DFT results

orthorhombic SiTi [Pnma], V_Ti–I complex, I coordinated by 6 Si and 4 Ti, host Si displaced from the lattice sites by DFT (r2SCAN) (remark: not checked against measurements; the lowest interstitial has a host atom off its site, which may take a high barrier to reach; in the undisturbed crystal it would dissolve less, bind to vacancies much more strongly and perhaps move faster; the small cell strains the interstitial, raising its energy) → binding energy of interstitial I to the vacancy (positive if they attract, without zero-point energy) 5.38 eV, binding energy of interstitial I to the vacancy (positive if they attract, with zero-point energy) 5.38 eV